| Crystal | Symmetry | System | Method | Remark | Result |
|---|---|---|---|---|---|
| amorphous Ga-Zn oxide (Ga:Zn = 1:2) | - | O atom (bonded to 1 Ga and 3 Zn; to 1 Ga and 2 Zn without the defect; 3.43 Å from the defect) at an O vacancy (charge 0; the missing O was bonded to 4 Zn; nearest metals Zn at 1.7 Å, Zn at 1.8 Å, Zn at 2.0 Å, Zn at 3.1 Å and Zn at 3.3 Å) | HSE06 on r2SCAN geometries | such values missed their lab check; a learned potential made the glass; the sign means little, as η is near 1 | ¹⁷O quadrupole coupling constant (C_Q) -4.47 MHz |
| CH3 on Br-precovered Mo(321) (6.3 Br/nm²) | - | periodic surface cell of 1.11 square nanometres | rev-vdW-DF2 | - | q_Bader(ads) -0.41 e; work-function difference between the surface with and without the adsorbate -0.05 eV; highest harmonic wavenumber of the adsorbate 3004 cm⁻¹ |
| germanium (Ge) | #227 | substitutional N on the Ge site at the 90° Shockley partial dislocation, Burgers vector 1/6⟨112⟩, line along ⟨110⟩, glide plane (111), core structure: glide set, with the double-period reconstruction, one defect per 16.1 Å of line | dielectric-dependent r2SCAN hybrid on r2SCAN geometries | the same calculation in r2SCAN missed its lab check in Si; an electronic state is unsure | binding energy to the dislocation in charge state -1 (positive = attractive) 1.32 eV |
| gallium nitride (GaN) | - | Fe_i defect, total spin moment of 4 μB in the +2 charge state and 3 μB in the +1 charge state | HSE06 + one-dimensional multiphonon theory | other routes probably dominate; depends on where the coupling is taken; such values missed their lab check badly, and real capture can be far faster | direct nonradiative multiphonon electron capture cross section at T = 300 K, initial charge state +2 3.4e-17 cm²; direct nonradiative multiphonon electron capture cross section at T = 150 K, initial charge state +2 2.8e-17 cm²; direct nonradiative multiphonon electron capture cross section at T = 450 K, initial charge state +2 5.4e-17 cm²; C_n (300 K, direct multiphonon capture, defect charge q = +2 before capture) 9e-10 cm³/s; apparent activation energy for thermally activated electron capture, from σ_n(T) near 300 K, capture at charge +2 0.02 eV |
| aqueous conversion of [Ce(HPO4)(H2PO4)(H2O)4] (pentagonal bipyramidal, doublet, ligand bound by 3 phosphoryl O, protonated at phosphoryl O ×3) to [Ce(HPO4)(H2PO4)(H2O)7] (capped square antiprismatic, doublet, ligand bound by 2 phosphoryl O, protonated at phosphoryl O ×3) | - | balanced by liquid water; ligand, in any protonation state: phosphate | ωB97M-V/SMD//B3LYP-D4 with 12 explicit outer waters and a learned potential's vibrations | not checked against measurements; unsure by about 10 kJ/mol | standard Gibbs energy change at 25 °C 13.0 kJ mol⁻¹ |
| CH3CH2I* → CH2CH2I* + H* on Ir(111) at a MeCp precoverage of 1.9 nm⁻² | - | periodic surface cell of 1.61 square nanometres | r2SCAN+rVV10//rev-vdW-DF2 | the same calculation in rev-vdW-DF2 missed its lab check on clean surfaces' barriers; the clean surface's cell may differ in width; further bonds break past the saddle | difference in gas-referenced transition-state energy between the covered and clean surfaces (covered − clean) 0.42 eV |
| isolated Nb atom adsorbed on the basal plane of single-layer 1T-ZrS2 | - | - | HSE06+D3(BJ)//r2SCAN+rVV10 | the same calculation in r2SCAN+rVV10 missed its lab check on metal adatoms | adsorption energy relative to the free atom (negative = bound) -5.220 eV |
| superlattice of alternating rutile TiO2 and ZrO2 layers in the (100) orientation | - | alternating slabs of 7 and 1 cation planes, no applied stress, P2, directions indexed on the ideal rutile cell | PBEsol on r2SCAN+rVV10 geometries | not checked against measurements; the rutile cell can't hold a distortion that may lower it | average BEC of Ti along a 6.11 e; mean Born charge of titanium in the b direction 6.31 e; mean titanium Born dynamical charge along c 7.62 e; average BEC of Zr along a 7.17 e; mean Born charge of zirconium in the b direction 5.87 e; mean zirconium Born dynamical charge along c 6.36 e |
| single Sn atom adsorbed at a close-packed step of V(110) | - | - | RPBE | the same calculation in r2SCAN+rVV10 missed its lab check on metal adatoms; the program warned about an electronic state | adsorption energy at the step foot, relative to the free atom (negative = bound) -4.330 eV |
| hydroxyl-covered α-Al2O3(1-102) bearing 4.1 bridging and 4.1 terminal OH per nm² | - | Al atom (in C2H6Al; bonded to 2 C, and to 2 O of the surface) of reacted AlMe3 (split into C2H6Al (on Al and O) and CH3 (on Al)), surface coverage 0.82 nm⁻² | r2SCAN ΔSCF on r2SCAN+rVV10 geometries | its lab check passed, but had no case like this; its calibration, in a metal, may not carry over; other products may be lower | E_B(Al 2p3/2) (adsorbate-free surface E_vac = 0, calibrated to one experimental line) 79.08 eV |
| β-Si3N4 (0001) slab with 6.0 surface NH2 and 6.0 surface NH per square nanometer | - | etch step (*N)2(*NH)Si(NH2) + HBr(g) → (*N)2(*NH)SiBr + NH3(g) (HBr replacing NH2), in-plane supercell area: 1.50 nm2 | ωB97M-V//r2SCAN+rVV10 with a CCSD(T) cluster correction | r2SCAN+rVV10 missed its lab check on barriers; a higher saddle may lie on the way; the saddle covers only a later part of the step | E_a from the adsorbed state 1.95 eV |
| bare Al(111) | - | C atom (bonded to 3 H and C; one of 4 alike) of intact adsorbed Hf(NEtMe)4, coverage 0.69 per nm² | r2SCAN ΔSCF on r2SCAN+rVV10 geometries | its lab check passed, but had no case like this; the hole is probably overscreened in this small cell; a charge-transfer final state, so the main line may lie higher | C 1s binding energy (referenced to the Fermi level, calibrated to one measured line) 285.60 eV |
| PFO* dissociation to PF* + O* at the (111) surface of platinum | - | - | harmonic transition-state theory on r2SCAN+rVV10//rev-vdW-DF2 | the same calculation in rev-vdW-DF2 missed its lab check on barriers | lg(k_fwd/s⁻¹) at 200 °C -7.9; lg(k_fwd/s⁻¹) at 300 °C -4.3; lg(k_fwd/s⁻¹) at 400 °C -1.7; lg(k_rev/s⁻¹) at 300 °C, site-normalised, unit coverages 0.9 |
| regular Hf–O bond near the HfO2/Ge(001) interface | - | 1.8 Å into the amorphous HfO2 from interface 1, the upper (001) face of Ge against HfO2, total charge 0, reaction: among the atoms of Hf-O + H2O, a step that breaks Ge-Ge, O-Hf, O-Hf, Hf-O and O-H and forms Ge-O, Hf-O, Hf-O and O-H | r2SCAN+rVV10 | one path at one site in one model; a more direct path may be much lower; an end point may not be fully relaxed; r2SCAN's zero-point terms may not suit the hybrids; not checked against measurements | E_TS − E(site⁰) − E(H2O, gas) 0.63 eV |
| gaseous IrCp(CO)(NCMe) | - | name: (acetonitrile)(carbonyl)(cyclopentadienyl)iridium | binary-encounter-Bethe (BEB) theory on G0W0 levels//ωB97X-D3(BJ) | not checked against measurements | total ionisation cross section σ_ion for 8 eV electrons 0.132 Å²; total ionisation cross section σ_ion for 10 eV electrons 1.12 Å²; total ionisation cross section σ_ion for 12 eV electrons 2.68 Å²; total ionisation cross section σ_ion for 15 eV electrons 5.56 Å²; total ionisation cross section σ_ion for 20 eV electrons 11.6 Å²; total ionisation cross section σ_ion for 30 eV electrons 20.3 Å² |
| amorphous In-Ga-Zn oxide (In:Ga:Zn = 3:2:1) | - | O atom (of those within 4 Å) whose 1s level changes most at an O vacancy holding one H (charge -1; with two electrons trapped on metals) | LAK ΔSCF on r2SCAN geometries | not checked against measurements; a learned potential made the glass; without the cell's charged background, about 0.2 eV higher per unit of positive charge; most sites may ionize in a larger cell; some sites include a lasting rearrangement of the glass; most sites are probably less stable than at charge +1 | average O 1s binding energy shift of 32 sites with respect to the O average in the defect-free film -0.33 eV; lowest O 1s core-level shift among 32 sites, relative to the mean O 1s binding energy of the defect-free film -1.06 eV; O 1s core-level shift (CLS) from the mean O 1s BE of the defect-free film, maximum across 32 sites 0.76 eV; O 1s core-level binding energy shift relative to the O average in the defect-free film, averaged over the 8 sites bonded to 2 In and 1 Ga -0.41 eV; ΔE_B(O 1s) relative to the O average in the defect-free film (mean of the 3 sites coordinated to 2 In, 1 Ga and 1 Zn) 0.09 eV; mean O 1s core-level binding-energy shift over the 4 sites bonded to 3 In (relative to the O mean in the defect-free film) -0.90 eV |
| clean (0001) surface of rhenium | - | etch step CH3F(g) → CH3 (on 3 Re) + F (on 3 Re) (CH3F breaking its C-F bond), in-plane supercell area: 1.05 nm2 | r2SCAN+rVV10 | - | zero-point energy correction to the activation barrier, relative to the adsorbed state -0.14 eV; ZPE correction to the transition-state energy (vs. separated reactants) -0.10 eV; zero-point energy change upon adsorption prior to reaction 0.04 eV; zero-point vibrational energy correction to the reaction energy, separated reactants to product -0.09 eV |
| conversion of adsorbed HCOOH and adsorbed bromine into adsorbed HCOO and adsorbed HBr on W(110) | - | - | harmonic transition-state theory on rev-vdW-DF2 | this method missed its lab check on barriers | log10 of the forward rate constant in s⁻¹ at 200 °C, per site at unit coverages -0.6; log10 of the forward rate constant in s⁻¹ at 300 °C, per site at unit coverages 1.9; log10 of the forward rate constant in s⁻¹ at 400 °C, per site at unit coverages 3.7; lg(k_rev/s⁻¹) at 300 °C, site-normalised, unit coverages 12.1 |
| a-InGaZnO4 (6.9 OH/nm²) | - | C atom (in C6H19N3OTa; bonded to 3 H and N; one of 6 alike) of the adsorbed product of the step O-Ta(NMe2)4* + H2O → O-Ta(NMe2)3(OH)* + HNMe2 (earlier: Ta(NMe2)5 binds at O-H and loses NMe2 as HNMe2), surface coverage 0.86 nm⁻² | r2SCAN ΔSCF on r2SCAN+rVV10 geometries | not checked against measurements; one small patch, and a learned potential made the glass; the surface is metastable, as it has a lower form; the product may have lower forms | C 1s XPS binding-energy shift relative to C bonded to 3 H and N in gas-phase pentakis(dimethylamino)tantalum -0.49 eV; initial-state part of the C 1s shift (relative to C bonded to 3 H and N in gaseous Ta(NMe2)5) 0.44 eV; final-state (screening) part of the C 1s shift (relative to C bonded to 3 H and N in gaseous Ta(NMe2)5) -0.93 eV |
| the reaction RhF6* → RhF5* + F* on Rh(111) precovered with 6.0 CH3 per nm² | - | 1.01 nm² cell | r2SCAN+rVV10//rev-vdW-DF2 | the same calculation in rev-vdW-DF2 missed its lab check on clean surfaces' barriers; the energy of spin polarization is rev-vdW-DF2's; the search may have missed a lower arrangement of the layer; the slab's lower magnetic state isn't used | E_TS − E_IS, with the adsorbed reactant as initial state 0.50 eV |
| F-adsorbed Pd(111) (θ = 15.3 F/nm², initially adsorbate-free surface) | - | reaction HF(g) → F(surface) + 1/2 H2(g), in-plane supercell area: 0.79 nm2 | r2SCAN+rVV10 | this method missed its lab check; a rebuilt layer, which a real surface needn't reach; its electronic state is in doubt; r2SCAN+rVV10's magnetism here may be an artefact | integral reaction energy at this coverage, averaged from zero coverage 0.58 eV |
| aluminum nitride (AlN) | - | Ir_Al defect, charge -1, spin 3/2, about C3v symmetry, nucleus: N with 4 Al at 1.89 to 1.90 Å, 3.23 Å from the atom with the most spin | PBEsol on HSE06 geometries | - | ¹⁴N Fermi contact hyperfine constant 2.36 MHz; nitrogen-14 anisotropic hyperfine parameter (A∥ − a)/2 0.39 MHz; quadrupolar coupling constant C_Q for nitrogen-14 -0.05 MHz; site spin magnetisation (Voronoi-cell integration) 0.026 electrons |
| aqueous oxidation of the Si-H bond of SiH2(SiH3)-H (a cluster model of silicon) by H2O2 with HCl | - | one-step oxidation by 1 molar preassociated etchant with 3 added explicit waters | DLPNO-CCSD(T)/CBS//B3LYP-D4 plus ωB97M-V/SMD solvation | this method missed its lab check | free energy of activation ΔG_act (25 °C, max. rise from reactants or any prior minimum) 131.4 kJ mol⁻¹; common logarithm of the transition-state theory (TST) rate per bond per second with 1 molar pre-associated etchant at 25 °C -10.2 |
| interstitial O near the interface of Al2SiO5 on GaN(0001) | - | 3.1 Å into the amorphous Al2SiO5 from interface 2, the N face, (000-1), of GaN against Al2SiO5, bonded to 1 Al + 1 O at charge +1, bonded to 1 Al + 1 Si at charge -2 | HSE | one site in one model; includes a wider rearrangement of the stack; the defect moves or rebonds away from this site; this method missed its lab check; includes rebonding | ΔQ (0/-2) 21.0 amu^½ Å |